Co1 Ge2 Ni3 Si2 (space group Pm, #6), -1.5% uniaxial strain parallel to [010]
functional: PBEsol
atomic volume: 12 A^3/atom

Fe5 Li6 Ni1 O12 (space group C2/m, #12)
functional: PBE+U
atomic volume: 9 A^3/atom